Formula & System & Theory & Remark & Smallest bonded Hf–O distance [angstrom] & Maximum Hf–O bond length [angstrom] & Length of the Hf-O bond to the adsorbed species [angstrom] \\
\hline
hydroxylated (001) face of monoclinic-phase HfO$_2$ bearing 7.6 bridging OH groups per square nanometer & surface Hf atom (bonded to 6 O, and to O of the adsorbate; 1.1 Å below the adsorbate-free surface's top heavy atom; one of 2 alike) beside intact adsorbed CO2, adsorbed at a surface density of 0.95 × 10¹⁴ per cm² & r2SCAN+rVV10 & a bond of the surface opens & 2.04 & 2.24 & 2.18 \\